DFT results

Compound  Symmetry  System  Functional  Remark  Result
2×2-reconstructed InN(0001) with N adatoms and H termination outside the reaction site  -  reaction NH2* + H* → NH3(g) (recombinative desorption) at an adatom and the nearest rest atom (N-H and In-NH2), 1.30 nm² cell  HSE06-D3(BJ)//r2SCAN+rVV10  not checked against measurements  ΔE$_{rxn}$ (adsorbed products, before desorption) 1.68 eV
pristine Rh(111)  -  C atom (bonded to 3 H and O) of intact adsorbed SiMe3(OMe), coverage 1.01 per nm²  r2SCAN ΔSCF on r2SCAN+rVV10 geometries  not checked against measurements  core-level C 1s binding-energy shift (relative to C bonded to 3 H and O in gaseous SiMe3(OMe), after adding the adsorbate-free surface's work function) -1.02 eV; initial-state part of the C 1s shift (relative to C bonded to 3 H and O in gaseous SiMe3(OMe), after adding the adsorbate-free surface's work function) 1.51 eV; final-state (screening) part of the C 1s shift (relative to C bonded to 3 H and O in gaseous SiMe3(OMe), after adding the adsorbate-free surface's work function) -2.53 eV
Si  -  In-vacancy complex (In$_\text{Si}$–Vac$_\text{Si}$), in its lowest form at each charge  DFT-HSE06  the spin is unsure  ΔV$_{rel}$ (q = -1, E$_{F}$ = E$_{V}$) -11.9 Å³; relaxation volume in charge state -1 with the Fermi level at the conduction band minimum -9.0 Å³; formation energy shift per percent of tensile biaxial (001) strain, q = -1, at E$_{F}$ = E$_{V}$ 91 meV/%; lowest slope of formation energy vs. tensile strain among defect orientations, uniaxial stress along [110], charge -1, Fermi level at the valence band maximum -19 meV/%; formation energy change per unit tensile strain under [110] uniaxial stress, highest value over orientations, q = -1, E$_{F}$ at the valence band maximum 104 meV/%
2H-MoTe$_{2}$  No. 194  Ti-for-Mo substitution  r2SCAN+rVV10  -  QTAIM charge of the Ti atom with the defect in the -1 charge state 1.39 e; QTAIM charge of the Ti atom with the defect in the -2 charge state 1.37 e